Relaxed structures from a DFT study of these cases:
- a 2-atom In cluster on monolayer MoTe2
- a single In adatom on monolayer MoTe2
- a 3-atom In cluster on monolayer MoTe2
- a 4-atom In cluster on monolayer MoTe2
- a 5-atom In cluster on monolayer MoTe2
- a 6-atom In cluster on monolayer MoTe2

They can include metastable forms and reference structures, such as a clean host or a free molecule. Learned potentials proposed many of the starting structures, and made any amorphous part.

A slab (In5Mo16Te32, net moment 1 μB), relaxed in r2SCAN+rVV10:
53
Lattice="14.1584 0 0 7.0792 12.2615 0 0 0 22.1" pbc="T T F"
Te 1.778 1.024 2.006
Te 5.31 1.024 2.022
Te 8.84 1.026 1.998
Te 12.391 1.026 1.987
Te 3.539 4.084 2.015
Te 7.077 4.082 2.003
Te 10.617 4.085 1.996
Te 14.162 4.082 1.991
Te 5.304 7.136 2.001
Te 15.929 7.149 1.995
Te 8.855 7.151 1.979
Te 12.387 7.158 1.992
Te 7.092 10.226 1.99
Te 10.625 10.226 2.005
Te 14.156 10.22 2.01
Te 17.681 10.222 1.997
Mo 3.535 0 3.81
Mo 7.086 0.001 3.809
Mo 10.619 0.023 3.78
Mo 14.155 0.013 3.791
Mo 5.311 3.072 3.811
Mo 8.847 3.063 3.796
Mo 12.392 3.065 3.785
Mo 15.922 3.066 3.805
Mo 7.105 6.131 3.784
Mo 10.615 6.134 3.782
Mo 14.149 6.123 3.776
Mo 17.683 6.129 3.809
Mo 5.311 9.197 3.763
Mo 8.859 9.178 3.785
Mo 12.388 9.194 3.801
Mo 15.918 9.179 3.801
Te 1.762 1.021 5.605
Te 5.312 1.023 5.602
Te 8.858 1.027 5.598
Te 12.386 1.024 5.582
Te 3.533 4.086 5.606
Te 7.089 4.098 5.598
Te 10.622 4.091 5.581
Te 14.149 4.092 5.59
Te 12.386 7.143 5.585
Te 5.318 7.172 5.572
Te 8.858 7.151 5.59
Te 15.92 7.15 5.602
Te 7.066 10.205 5.556
Te 10.614 10.21 5.598
Te 14.159 10.212 5.6
Te 17.715 10.213 5.577
In 17.59 8.296 8.22
In 7.631 10.158 8.541
In 6.473 7.357 8.556
In 18.973 11.24 8.554
In 19.004 9.041 10.59

A slab (In5Mo16Te32), relaxed in PBEsol:
53
Lattice="13.9651 0 0 6.9826 12.0942 0 0 0 21.7983" pbc="T T F"
Te 8.737 1.022 1.907
Te 12.23 1.008 1.942
Te 3.485 4.024 1.93
Te 6.978 4.044 1.94
Te 13.969 4.014 1.931
Te 12.215 7.043 1.941
Te 15.711 7.037 1.936
Te 5.247 7.052 1.929
Te 8.716 7.057 1.934
Te 13.948 10.093 1.862
Te 17.481 10.093 1.936
Te 1.746 1.007 1.961
Te 5.235 1.013 1.958
Te 10.473 4.031 1.971
Te 6.989 10.081 1.959
Te 10.463 10.076 1.959
Mo 10.462 0.031 3.735
Mo 8.7 3.006 3.746
Mo 5.23 3.058 3.746
Mo 3.52 6.027 3.732
Mo 13.956 6.01 3.736
Mo 12.262 9.082 3.721
Mo 15.673 9.108 3.677
Mo 14.006 12.069 3.714
Mo 3.484 0 3.762
Mo 13.961 0.003 3.766
Mo 12.245 3.012 3.756
Mo 15.711 3.034 3.759
Mo 6.984 6.055 3.754
Mo 10.442 6.072 3.752
Mo 5.247 9.047 3.751
Mo 8.713 9.039 3.763
Te 5.271 1.003 5.526
Te 10.464 4.025 5.532
Te 12.231 7.058 5.527
Te 15.71 7.088 5.484
Te 10.5 10.06 5.547
Te 13.985 10.08 5.518
Te 17.424 10.072 5.502
Te 1.753 1.011 5.573
Te 8.723 1.001 5.564
Te 12.206 1.003 5.568
Te 3.489 4.046 5.568
Te 6.981 4.039 5.56
Te 13.967 4.032 5.575
Te 5.224 7.048 5.568
Te 8.711 7.046 5.585
Te 6.975 10.075 5.568
In 11.489 11.496 8.25
In 13.812 7.684 8.296
In 16.731 7.3 8.395
In 14.429 10.556 8.436
In 17.401 10.233 8.542

A slab (In5Mo16Te32), relaxed in rev-vdW-DF2:
53
Lattice="14.1524 0 0 7.0762 12.2564 0 0 0 22.0907" pbc="T T F"
Te 14.142 10.227 1.911
Te 1.766 1.022 1.998
Te 5.306 1.025 2
Te 8.853 1.035 1.959
Te 12.389 1.023 1.988
Te 3.533 4.075 1.975
Te 7.072 4.096 1.987
Te 10.612 4.086 2.009
Te 14.154 4.07 1.973
Te 5.318 7.146 1.973
Te 12.38 7.141 1.991
Te 15.926 7.136 1.982
Te 8.834 7.151 1.974
Te 7.083 10.214 2.001
Te 10.603 10.214 1.995
Te 17.709 10.226 1.985
Mo 15.883 9.224 3.742
Mo 3.526 0.001 3.806
Mo 10.602 0.028 3.791
Mo 14.15 0.005 3.812
Mo 5.301 3.092 3.797
Mo 8.823 3.053 3.798
Mo 12.403 3.059 3.806
Mo 15.917 3.07 3.806
Mo 3.57 6.107 3.783
Mo 7.08 6.137 3.804
Mo 10.578 6.148 3.801
Mo 14.151 6.09 3.788
Mo 5.32 9.168 3.8
Mo 8.837 9.161 3.809
Mo 12.419 9.216 3.772
Mo 14.187 12.232 3.769
Te 15.922 7.17 5.549
Te 1.772 1.025 5.625
Te 5.333 1.015 5.583
Te 8.84 1.018 5.621
Te 12.373 1.02 5.622
Te 3.535 4.093 5.621
Te 7.073 4.092 5.616
Te 10.606 4.083 5.596
Te 14.155 4.084 5.63
Te 5.3 7.142 5.622
Te 8.831 7.144 5.642
Te 12.395 7.158 5.574
Te 7.074 10.209 5.617
Te 10.634 10.202 5.603
Te 14.167 10.216 5.577
Te 17.666 10.207 5.561
In 11.58 11.678 8.411
In 13.823 7.794 8.482
In 16.788 7.282 8.578
In 14.572 10.696 8.584
In 17.588 10.263 8.705

A slab (In5Mo16Te32, net moment 1 μB), relaxed in PBEsol:
53
Lattice="13.9651 0 0 6.9826 12.0942 0 0 0 21.7983" pbc="T T F"
Te 1.751 1.011 1.946
Te 8.72 1.012 1.937
Te 12.223 1.011 1.931
Te 6.98 4.027 1.941
Te 10.473 4.027 1.938
Te 13.967 4.029 1.934
Te 5.233 7.038 1.94
Te 8.738 7.051 1.91
Te 12.222 7.056 1.935
Te 15.713 7.051 1.93
Te 6.997 10.087 1.931
Te 10.48 10.086 1.942
Te 13.962 10.081 1.942
Te 17.438 10.085 1.932
Te 5.235 1.01 1.96
Te 3.488 4.027 1.953
Mo 10.474 0.02 3.732
Mo 13.962 0.013 3.744
Mo 8.726 3.022 3.746
Mo 12.225 3.024 3.738
Mo 13.966 6.042 3.733
Mo 7.016 6.053 3.731
Mo 10.468 6.051 3.731
Mo 8.74 9.043 3.728
Mo 12.222 9.067 3.745
Mo 15.7 9.055 3.741
Mo 19.2 9.074 3.707
Mo 3.484 0 3.758
Mo 5.237 3.032 3.758
Mo 15.699 3.026 3.753
Mo 17.439 6.045 3.755
Mo 13.972 12.093 3.754
Te 12.214 1.004 5.546
Te 10.476 4.036 5.54
Te 12.218 7.047 5.542
Te 5.245 7.077 5.521
Te 6.97 10.059 5.514
Te 17.47 10.073 5.538
Te 1.738 1.008 5.566
Te 5.239 1.008 5.556
Te 8.734 1.012 5.553
Te 3.483 4.031 5.562
Te 6.99 4.048 5.555
Te 13.957 4.037 5.553
Te 8.736 7.056 5.558
Te 15.705 7.059 5.559
Te 10.467 10.066 5.553
Te 13.966 10.071 5.553
In 17.41 8.25 8.199
In 19.079 11.086 8.32
In 6.311 6.984 8.425
In 7.783 9.653 8.396
In 19 9.06 10.457

A slab (In5Mo16Te32, net moment 1 μB), relaxed in rev-vdW-DF2:
53
Lattice="14.1524 0 0 7.0762 12.2564 0 0 0 22.0907" pbc="T T F"
Te 1.775 1.024 1.987
Te 5.307 1.023 2.002
Te 8.836 1.026 1.98
Te 12.386 1.025 1.972
Te 3.536 4.082 1.996
Te 7.073 4.084 1.988
Te 10.613 4.082 1.981
Te 14.154 4.083 1.977
Te 5.304 7.135 1.986
Te 8.852 7.146 1.96
Te 15.924 7.146 1.976
Te 12.384 7.151 1.977
Te 7.088 10.219 1.977
Te 10.621 10.22 1.986
Te 14.151 10.216 1.987
Te 17.676 10.219 1.977
Mo 3.532 0.001 3.805
Mo 7.083 -0.001 3.804
Mo 10.614 0.02 3.779
Mo 14.152 0.013 3.79
Mo 5.306 3.07 3.808
Mo 8.842 3.063 3.796
Mo 12.387 3.064 3.787
Mo 15.913 3.065 3.801
Mo 7.104 6.133 3.787
Mo 10.61 6.131 3.782
Mo 14.149 6.123 3.781
Mo 17.677 6.125 3.804
Mo 8.857 9.169 3.782
Mo 12.387 9.188 3.795
Mo 15.913 9.178 3.793
Mo 19.457 9.194 3.765
Te 1.762 1.021 5.619
Te 5.309 1.021 5.614
Te 8.852 1.026 5.61
Te 12.381 1.02 5.597
Te 3.53 4.083 5.618
Te 7.083 4.097 5.612
Te 10.617 4.09 5.598
Te 14.145 4.09 5.608
Te 8.855 7.149 5.61
Te 12.381 7.142 5.601
Te 15.915 7.149 5.609
Te 5.312 7.168 5.591
Te 7.064 10.2 5.572
Te 10.612 10.205 5.609
Te 14.156 10.207 5.611
Te 17.704 10.213 5.592
In 17.555 8.441 8.319
In 7.871 9.966 8.543
In 6.45 7.221 8.618
In 19.295 11.341 8.625
In 19.097 9.105 10.687

A slab (In6Mo16Te32), relaxed in r2SCAN+rVV10:
54
Lattice="14.1584 0 0 7.0792 12.2615 0 0 0 22.1" pbc="T T F"
Te 1.764 1.018 2.013
Te 5.295 1.024 2.004
Te 8.86 1.026 1.994
Te 12.382 1.02 2.015
Te 3.53 4.09 1.993
Te 7.08 4.09 1.988
Te 10.626 4.092 2.004
Te 14.154 4.083 2.014
Te 5.312 7.149 1.988
Te 15.925 7.142 1.991
Te 8.855 7.151 1.993
Te 12.392 7.16 2.015
Te 7.087 10.222 1.995
Te 10.627 10.214 1.992
Te 14.153 10.206 2.001
Te 17.702 10.223 2.001
Mo 7.087 0 3.775
Mo 10.61 0.002 3.812
Mo 1.774 3.067 3.803
Mo 5.301 3.092 3.785
Mo 8.848 3.077 3.788
Mo 12.384 3.065 3.809
Mo 3.54 6.13 3.79
Mo 7.082 6.131 3.785
Mo 10.614 6.134 3.799
Mo 14.167 6.128 3.803
Mo 5.325 9.186 3.78
Mo 8.856 9.194 3.784
Mo 12.378 9.208 3.809
Mo 15.933 9.178 3.78
Mo 10.606 12.24 3.802
Mo 21.232 12.255 3.805
Te 5.313 1.03 5.546
Te 1.766 1.018 5.598
Te 8.828 1.035 5.566
Te 12.387 1.02 5.611
Te 3.54 4.098 5.596
Te 7.076 4.099 5.586
Te 10.613 4.095 5.597
Te 14.159 4.086 5.599
Te 5.316 7.148 5.582
Te 8.844 7.156 5.587
Te 12.39 7.157 5.594
Te 15.936 7.151 5.593
Te 7.087 10.205 5.587
Te 10.611 10.207 5.606
Te 14.179 10.232 5.599
Te 17.701 10.195 5.562
In 13.143 9.413 8.478
In 16.549 10.292 8.623
In 12.501 12.241 8.582
In 8.713 0.768 8.784
In 14.878 9.427 10.833
In 6.962 0.015 11.014

A slab (In6Mo16Te32), relaxed in r2SCAN+rVV10:
54
Lattice="14.1584 0 0 7.0792 12.2615 0 0 0 22.1" pbc="T T F"
Te 1.772 1.03 2.015
Te 5.311 1.017 1.996
Te 8.848 1.02 2.013
Te 12.391 1.029 2.014
Te 3.544 4.08 2.001
Te 7.082 4.079 2.001
Te 10.618 4.08 2.006
Te 14.159 4.091 2.014
Te 8.847 7.147 1.991
Te 12.387 7.143 1.991
Te 15.929 7.144 1.994
Te 5.312 7.153 1.994
Te 7.072 10.226 1.989
Te 10.607 10.23 1.996
Te 14.168 10.231 1.994
Te 17.706 10.227 1.992
Mo 3.549 0.014 3.804
Mo 7.067 0.006 3.805
Mo 5.313 3.056 3.791
Mo 8.847 3.067 3.803
Mo 12.387 3.073 3.809
Mo 15.932 3.075 3.807
Mo 3.55 6.123 3.784
Mo 7.079 6.126 3.789
Mo 10.61 6.124 3.792
Mo 14.155 6.138 3.804
Mo 5.312 9.199 3.79
Mo 8.824 9.191 3.781
Mo 12.39 9.196 3.765
Mo 15.943 9.193 3.772
Mo 7.081 12.256 3.802
Mo 17.702 12.26 3.803
Te 10.613 10.204 5.547
Te 1.77 1.026 5.598
Te 5.317 1.023 5.612
Te 8.845 1.017 5.599
Te 12.392 1.023 5.597
Te 3.553 4.087 5.592
Te 7.075 4.088 5.591
Te 10.613 4.088 5.603
Te 14.16 4.097 5.609
Te 5.315 7.153 5.583
Te 8.838 7.152 5.586
Te 12.373 7.169 5.563
Te 15.941 7.163 5.569
Te 7.073 10.213 5.596
Te 14.157 10.195 5.582
Te 17.7 10.211 5.588
In 14.27 11.331 8.537
In 15.222 7.894 8.683
In 11.505 10.497 8.666
In 12.465 7.157 8.761
In 15.011 9.755 10.887
In 12.151 8.989 11.032

A slab (In6Mo16Te32), relaxed in r2SCAN+rVV10:
54
Lattice="14.1584 0 0 7.0792 12.2615 0 0 0 22.1" pbc="T T F"
Te 8.845 7.171 1.933
Te 1.774 1.027 2.032
Te 5.31 1.019 2.018
Te 8.846 0.991 1.994
Te 12.39 1.024 2.022
Te 3.534 4.085 2.027
Te 7.065 4.053 1.975
Te 10.633 4.063 1.989
Te 14.176 4.082 2.013
Te 5.276 7.167 1.993
Te 12.421 7.156 1.982
Te 15.923 7.15 2.029
Te 7.049 10.249 1.959
Te 10.638 10.236 2.001
Te 14.176 10.225 2.009
Te 17.689 10.22 2.023
Mo 7.078 6.127 3.722
Mo 10.619 6.149 3.732
Mo 8.801 9.227 3.737
Mo 3.551 0.012 3.819
Mo 7.079 0 3.816
Mo 10.61 0.006 3.813
Mo 8.844 3.031 3.769
Mo 5.304 3.057 3.814
Mo 12.417 3.073 3.81
Mo 15.926 3.072 3.829
Mo 14.155 6.109 3.817
Mo 17.69 6.127 3.82
Mo 5.331 9.217 3.796
Mo 12.419 9.187 3.789
Mo 15.922 9.196 3.822
Mo 7.078 12.245 3.81
Te 10.594 4.113 5.527
Te 8.831 7.165 5.477
Te 10.601 10.182 5.549
Te 1.769 1.013 5.615
Te 5.314 1.023 5.626
Te 8.848 1.029 5.61
Te 12.392 1.022 5.605
Te 3.551 4.09 5.625
Te 7.104 4.11 5.551
Te 14.158 4.088 5.635
Te 5.354 7.139 5.562
Te 12.351 7.148 5.569
Te 15.922 7.149 5.619
Te 7.091 10.208 5.611
Te 14.153 10.216 5.617
Te 17.71 10.216 5.604
In 8.541 7.605 8.357
In 10.004 4.839 8.466
In 7.082 4.359 8.632
In 5.559 7.037 8.726
In 11.954 7.081 8.702
In 10.641 9.875 8.713

A slab (In6Mo16Te32), relaxed in r2SCAN+rVV10:
54
Lattice="14.1584 0 0 7.0792 12.2615 0 0 0 22.1" pbc="T T F"
Te 1.777 1.028 1.983
Te 5.317 1.026 1.995
Te 8.849 1.034 2.016
Te 12.382 1.027 1.986
Te 3.542 4.087 2.002
Te 7.09 4.081 2.016
Te 10.615 4.085 2.031
Te 14.155 4.083 2.006
Te 5.31 7.146 2
Te 8.849 7.145 1.984
Te 12.385 7.152 2.005
Te 15.93 7.153 2.002
Te 7.076 10.217 1.978
Te 10.627 10.222 1.983
Te 14.159 10.22 2.001
Te 17.693 10.22 2.001
Mo 0.004 -0.001 3.766
Mo 3.542 0.002 3.78
Mo 10.621 0.002 3.796
Mo 12.393 3.047 3.802
Mo 1.776 3.058 3.795
Mo 5.306 3.063 3.797
Mo 8.845 3.062 3.83
Mo 3.539 6.127 3.799
Mo 7.082 6.132 3.795
Mo 10.605 6.146 3.799
Mo 14.161 6.132 3.788
Mo 5.311 9.196 3.786
Mo 8.85 9.201 3.765
Mo 12.386 9.206 3.794
Mo 15.925 9.197 3.798
Mo 14.155 12.26 3.797
Te 1.772 1.009 5.58
Te 5.302 1.017 5.59
Te 8.849 1.01 5.603
Te 12.402 1.005 5.575
Te 3.54 4.085 5.593
Te 7.07 4.093 5.603
Te 14.158 4.082 5.576
Te 5.312 7.157 5.592
Te 8.842 7.173 5.573
Te 12.384 7.155 5.574
Te 15.929 7.153 5.591
Te 7.085 10.221 5.569
Te 10.609 10.227 5.579
Te 14.156 10.219 5.593
Te 17.704 10.215 5.59
Te 10.62 4.091 5.66
In 10.715 2.234 8.454
In 9.056 5.104 8.461
In 13.188 3.68 8.744
In 11.543 6.528 8.741
In 9.385 3.371 10.786
In 11.918 4.846 11.088

A slab (In6Mo16Te32), relaxed in r2SCAN+rVV10:
54
Lattice="14.1584 0 0 7.0792 12.2615 0 0 0 22.1" pbc="T T F"
Te 1.769 1.02 2.011
Te 5.313 1.02 2.012
Te 8.844 1.018 2.006
Te 12.394 1.018 2.013
Te 3.539 4.084 2.014
Te 7.069 4.091 1.996
Te 10.621 4.088 1.983
Te 14.167 4.089 1.994
Te 8.845 7.15 1.983
Te 12.392 7.149 1.984
Te 5.304 7.155 2.006
Te 15.933 7.151 2.001
Te 7.073 10.22 1.99
Te 10.617 10.225 1.986
Te 14.164 10.22 1.998
Te 17.698 10.209 2.015
Mo 5.315 3.066 3.804
Mo 8.847 3.084 3.783
Mo 12.394 3.088 3.787
Mo 15.921 3.066 3.804
Mo 7.083 6.132 3.79
Mo 10.618 6.13 3.777
Mo 14.158 6.129 3.79
Mo 17.695 6.129 3.804
Mo 5.323 9.198 3.8
Mo 8.851 9.193 3.772
Mo 12.38 9.191 3.772
Mo 15.918 9.188 3.799
Mo 7.086 12.246 3.807
Mo 10.62 12.256 3.801
Mo 14.159 12.255 3.81
Mo 17.693 12.257 3.799
Te 1.775 1.018 5.603
Te 5.306 1.02 5.606
Te 8.858 1.043 5.565
Te 12.384 1.037 5.561
Te 3.539 4.083 5.598
Te 7.082 4.098 5.594
Te 10.618 4.102 5.582
Te 14.157 4.098 5.597
Te 15.92 7.148 5.594
Te 5.316 7.154 5.59
Te 8.856 7.155 5.578
Te 12.382 7.152 5.576
Te 7.093 10.199 5.587
Te 10.616 10.206 5.581
Te 14.145 10.198 5.577
Te 17.694 10.225 5.638
In 19.232 9.544 8.475
In 15.863 9.848 8.505
In 12.34 0.158 8.653
In 9.046 0.422 8.731
In 17.51 9.15 10.808
In 17.805 12.093 11.048

A slab (In6Mo16Te32), relaxed in PBEsol:
54
Lattice="13.9651 0 0 6.9826 12.0942 0 0 0 21.7983" pbc="T T F"
Te 8.725 0.979 1.93
Te 6.97 3.998 1.916
Te 10.488 4.01 1.935
Te 5.203 7.068 1.93
Te 8.726 7.07 1.88
Te 12.251 7.057 1.924
Te 6.955 10.108 1.893
Te 10.493 10.094 1.943
Te 13.981 10.086 1.946
Te 1.748 1.015 1.969
Te 5.239 1.005 1.952
Te 12.221 1.013 1.961
Te 3.485 4.027 1.961
Te 13.981 4.029 1.951
Te 15.702 7.053 1.967
Te 17.447 10.081 1.958
Mo 8.722 2.988 3.721
Mo 6.979 6.043 3.673
Mo 10.476 6.068 3.691
Mo 5.261 9.091 3.739
Mo 8.678 9.1 3.688
Mo 12.25 9.059 3.74
Mo 3.503 0.013 3.764
Mo 6.983 0.002 3.763
Mo 10.465 0.006 3.759
Mo 5.231 3.016 3.76
Mo 12.25 3.033 3.76
Mo 15.707 3.033 3.776
Mo 13.958 6.025 3.769
Mo 17.45 6.04 3.763
Mo 15.704 9.073 3.767
Mo 6.981 12.074 3.755
Te 8.707 7.065 5.441
Te 7.005 4.056 5.513
Te 10.449 4.055 5.489
Te 5.279 7.043 5.517
Te 12.181 7.055 5.54
Te 10.454 10.045 5.505
Te 1.743 0.999 5.567
Te 5.241 1.009 5.58
Te 8.727 1.013 5.569
Te 12.225 1.006 5.559
Te 3.504 4.034 5.58
Te 13.965 4.032 5.595
Te 15.71 7.052 5.57
Te 6.994 10.065 5.571
Te 13.961 10.079 5.573
Te 17.47 10.075 5.557
In 8.342 7.582 8.282
In 9.787 4.823 8.375
In 6.881 4.346 8.558
In 5.375 7.002 8.639
In 11.73 7.048 8.64
In 10.45 9.833 8.63

A slab (In6Mo16Te32), relaxed in rev-vdW-DF2:
54
Lattice="14.1524 0 0 7.0762 12.2564 0 0 0 22.0907" pbc="T T F"
Te 8.843 7.163 1.923
Te 7.05 10.243 1.94
Te 1.77 1.027 2.011
Te 5.31 1.018 1.992
Te 8.843 0.995 1.977
Te 12.385 1.025 2.006
Te 3.53 4.082 2.002
Te 7.065 4.056 1.962
Te 10.628 4.066 1.981
Te 14.167 4.082 1.992
Te 15.914 7.148 2.009
Te 5.278 7.162 1.979
Te 12.411 7.152 1.969
Te 10.629 10.228 1.988
Te 14.17 10.221 1.988
Te 17.682 10.216 2.003
Mo 7.08 6.126 3.729
Mo 10.613 6.15 3.744
Mo 8.793 9.216 3.741
Mo 3.551 0.017 3.81
Mo 7.075 0.001 3.811
Mo 10.606 0.006 3.81
Mo 8.839 3.03 3.773
Mo 5.298 3.053 3.805
Mo 12.415 3.073 3.81
Mo 15.917 3.073 3.824
Mo 14.148 6.105 3.816
Mo 17.681 6.121 3.812
Mo 5.33 9.217 3.792
Mo 12.416 9.185 3.787
Mo 15.915 9.194 3.817
Mo 7.075 12.236 3.807
Te 10.593 4.108 5.548
Te 8.829 7.158 5.512
Te 1.769 1.014 5.624
Te 5.311 1.024 5.636
Te 8.843 1.025 5.625
Te 12.388 1.02 5.619
Te 3.549 4.086 5.634
Te 7.094 4.105 5.566
Te 5.347 7.138 5.571
Te 15.918 7.146 5.628
Te 12.351 7.151 5.588
Te 7.087 10.202 5.627
Te 10.597 10.183 5.556
Te 14.149 10.214 5.63
Te 17.702 10.211 5.617
Te 14.153 4.086 5.651
In 8.438 7.711 8.424
In 9.927 4.894 8.524
In 6.966 4.293 8.687
In 10.604 10.018 8.75
In 5.421 7.045 8.758
In 11.952 7.164 8.774

A slab (In6Mo16Te32), relaxed in PBEsol:
54
Lattice="13.9651 0 0 6.9826 12.0942 0 0 0 21.7983" pbc="T T F"
Te 1.75 1.015 1.921
Te 5.245 1.013 1.93
Te 12.213 1.013 1.928
Te 3.492 4.029 1.937
Te 13.96 4.027 1.947
Te 5.239 7.048 1.936
Te 8.73 7.046 1.929
Te 12.212 7.053 1.948
Te 15.709 7.055 1.937
Te 6.98 10.077 1.912
Te 10.482 10.079 1.921
Te 13.964 10.08 1.937
Te 17.451 10.084 1.936
Te 8.73 1.023 1.96
Te 6.997 4.026 1.96
Te 10.468 4.029 1.971
Mo 3.496 0.003 3.724
Mo 10.479 0.003 3.746
Mo 1.752 3.017 3.743
Mo 5.233 3.02 3.742
Mo 3.489 6.043 3.741
Mo 6.987 6.05 3.746
Mo 13.967 6.048 3.738
Mo 5.24 9.073 3.728
Mo 8.728 9.077 3.714
Mo 12.217 9.08 3.743
Mo 15.706 9.071 3.742
Mo 6.988 12.091 3.714
Mo 13.96 12.093 3.742
Mo 8.728 3.024 3.786
Mo 12.222 3.008 3.752
Mo 10.461 6.057 3.755
Te 1.75 0.993 5.534
Te 5.227 1.002 5.544
Te 12.236 0.993 5.537
Te 3.492 4.03 5.548
Te 13.964 4.024 5.535
Te 5.233 7.064 5.541
Te 8.722 7.078 5.538
Te 12.214 7.059 5.534
Te 15.713 7.056 5.545
Te 6.987 10.081 5.526
Te 10.463 10.09 5.534
Te 13.964 10.08 5.548
Te 17.462 10.072 5.542
Te 8.729 0.993 5.561
Te 6.971 4.039 5.561
Te 10.482 4.034 5.632
In 10.46 2.131 8.332
In 8.817 4.97 8.333
In 12.947 3.572 8.613
In 11.31 6.401 8.609
In 9.133 3.259 10.67
In 11.664 4.721 10.946

A slab (In6Mo16Te32), relaxed in rev-vdW-DF2:
54
Lattice="14.1524 0 0 7.0762 12.2564 0 0 0 22.0907" pbc="T T F"
Te 1.775 1.026 1.969
Te 5.313 1.025 1.979
Te 8.845 1.031 1.998
Te 12.378 1.024 1.97
Te 3.539 4.085 1.984
Te 7.084 4.081 1.998
Te 10.609 4.082 2.007
Te 14.151 4.082 1.986
Te 5.307 7.145 1.983
Te 8.845 7.144 1.971
Te 12.379 7.15 1.987
Te 15.925 7.152 1.983
Te 7.073 10.212 1.964
Te 10.622 10.216 1.969
Te 14.152 10.214 1.984
Te 17.687 10.216 1.983
Mo 3.542 0.002 3.781
Mo 10.618 0.002 3.795
Mo 12.387 3.05 3.796
Mo 1.774 3.058 3.794
Mo 5.302 3.061 3.795
Mo 8.842 3.062 3.825
Mo 3.538 6.125 3.796
Mo 7.079 6.13 3.795
Mo 10.604 6.138 3.796
Mo 14.156 6.13 3.784
Mo 5.31 9.194 3.786
Mo 8.846 9.198 3.769
Mo 12.381 9.2 3.794
Mo 15.919 9.194 3.796
Mo 7.082 12.254 3.769
Mo 14.147 12.254 3.795
Te 1.772 1.01 5.596
Te 5.3 1.017 5.605
Te 8.844 1.01 5.614
Te 12.397 1.01 5.588
Te 3.537 4.084 5.608
Te 7.066 4.09 5.614
Te 14.15 4.082 5.588
Te 12.38 7.149 5.588
Te 15.922 7.15 5.604
Te 5.307 7.155 5.605
Te 8.842 7.167 5.588
Te 7.081 10.216 5.589
Te 10.606 10.222 5.596
Te 14.151 10.214 5.608
Te 17.696 10.211 5.605
Te 10.617 4.087 5.668
In 10.673 2.153 8.51
In 8.973 5.099 8.51
In 13.203 3.618 8.812
In 11.508 6.555 8.811
In 9.359 3.358 10.885
In 11.936 4.845 11.187
